r²SCAN gives Cu5ScO4 [Pc] a formation energy per atom of -1.29 eV per atom.

r²SCAN gives Mn4Co3Ge [P-6m2] a formation energy per atom of -0.01 eV per atom.